First-principles data

| crystal | space group | functional | result |
|---|---|---|---|
| Cs$_2$TlNiCl$_6$ | No. 123 | HSE06 | calculated bandgap 0.18 eV |
| Cu$_3$Co$_3$O$_8$ | No. 12 | r²SCAN+U | calculated bandgap 0.78 eV |
| LiCaP | No. 44 | LAK | heat of formation -1.07 eV/atom |
| YMnO2(BO3) | Pnna | r²SCAN+U | largest atomic magnetic moment 2.58 μ_B; magnetization 0.00 T; energy gain of the FM state over the most stable alternative spin configuration -18 meV per magnetic atom |